Computed values

1. IrBiSe (No. 14): PET-MAD-S 1.6 (machine-learned potential) lowest optical phonon frequency at Γ (imaginary shown as negative) 73.78 1/cm
2. InAsO4 (No. 141): MACE-MPA-0+D3(BJ) (machine-learned potential) lowest optical phonon frequency at Γ (imaginary shown as negative) 68.64 1/cm
3. Ta4Ir5Zn (No. 123): DFT-PBEsol lowest optical phonon frequency at Γ (imaginary shown as negative) 47.18 1/cm
4. NiV2O6 (No. 38): DFT-PBEsol lowest optical phonon frequency at Γ (imaginary shown as negative) -85.20 1/cm
5. TiTa8 (I4/mmm): DFT-PBEsol lowest optical phonon frequency at Γ (imaginary shown as negative) 71.55 1/cm
6. WPd4 (No. 87): EAM (force field) lowest optical phonon frequency at Γ (imaginary shown as negative) 109.1 1/cm
7. Ti4Mo3 (Cm): EAM (force field) lowest optical phonon frequency at Γ (imaginary shown as negative) 125.4 1/cm
8. Sr2AuIn3 (Cm): PET-OMat-S (machine-learned potential) lowest optical phonon frequency at Γ (imaginary shown as negative) 48.23 1/cm
9. Hf4C2AsSe (P-6m2): PET-OMAD-S (machine-learned potential) lowest optical phonon frequency at Γ (imaginary shown as negative) 76.79 1/cm
10. VSn2Se6 (No. 148): rVV10 (remark: not the ground state; doubtful) lowest optical phonon frequency at Γ (imaginary shown as negative) -78.09 1/cm
11. CaV3O8 (No. 12): PET-OMat-S (machine-learned potential) lowest optical phonon frequency at Γ (imaginary shown as negative) 76.69 1/cm
12. In2Ga2Se3Te (No. 6): PET-OMAD-S+D3(BJ) (machine-learned potential) lowest optical phonon frequency at Γ (imaginary shown as negative) 22.01 1/cm